With DFT-LDA, we obtain for YRb₃I₆ (#148) a G_VRH of 3.27 GPa, a Hill Young's modulus EH of 9.12 GPa, an elastic stiffness constant C11 of 28.06 GPa, an elastic stiffness constant C12 of 17.61 GPa and an elastic stiffness constant C13 of 9.96 GPa.